Calculated properties

According to hybrid DFT (HSE06), CuAg (space group I41/amd) has a calculated band gap of 0.00 eV.
At the hybrid DFT (HSE06) level, TaMoAu2 (space group Cmmm) shows a calculated band gap of 0.00 eV.